DFT results

Within DFT (PBEsol), orthorhombic Li2SrGeSe2S2 (Fmm2) is found to have a lowest optical phonon at the zone centre (negative if imaginary) of 81.27 cm⁻¹, a mean electronic relative permittivity of 5.736 and a long-wavelength refractive index (mean over directions) of 2.395. Within EAM (force field), orthorhombic MgZrCo (Cmcm) (remark: doubtful: it relaxed to a cell whose proportions differ from the given one's by over 8%) is found to have a lowest optical phonon at the zone centre (negative if imaginary) of 96.17 cm⁻¹. Within r2SCAN meta-GGA, monoclinic HgPbSn2S3Se (Pm) is found to have a lowest optical phonon at the zone centre (negative if imaginary) of 38.04 cm⁻¹. orthorhombic Cd2Mg2STe2Se (Amm2) was studied in DFT (PBEsol), where its lowest optical phonon at the zone centre (negative if imaginary) equals 30.53 cm⁻¹. tetragonal Mn3FeNi2 (P4/mmm) (+3% biaxial strain in (110), no Poisson relaxation) was studied in r2SCAN meta-GGA, where its lowest optical phonon at the zone centre (negative if imaginary) equals 134.0 cm⁻¹. tetragonal Ir5LiAl4 (P4/mmm) was studied in PET-MAD-S 1.6 (machine-learned potential), where its lowest optical phonon at the zone centre (negative if imaginary) equals 60.66 cm⁻¹. Within DFT (PBEsol), GaAl2P2N (Imm2) is found to have a lowest optical phonon at the zone centre (negative if imaginary) of 106.0 cm⁻¹. orthorhombic LaZn2GaAl (Imm2) was studied in DFT (PBEsol), where its lowest optical phonon at the zone centre (negative if imaginary) equals 85.24 cm⁻¹. monoclinic MoAs2 (C2/m) (+1.5% axial strain in the [001] direction) was studied in DFT (PBEsol), where its lowest optical phonon at the zone centre (negative if imaginary) equals 135.3 cm⁻¹. monoclinic Sc3In3Ga2N8 (P2/m) ((010) biaxial strain, ε = +2.4%) was studied in r2SCAN meta-GGA, where its lowest optical phonon at the zone centre (negative if imaginary) equals -94.20 cm⁻¹, its mean electronic relative permittivity equals 8.771 and its long-wavelength refractive index (mean over directions) equals 2.962. Within DFT (PBEsol), monoclinic NiCuAg3 (Cm) (under an applied pressure of 16 GPa) is found to have a lowest optical phonon at the zone centre (negative if imaginary) of 132.2 cm⁻¹. Within SevenNet-0 (machine-learned potential), CdSnS2 (P4/mmm) (on the lattice of CdPbS2) is found to have a lowest optical phonon at the zone centre (negative if imaginary) of -107.7 cm⁻¹.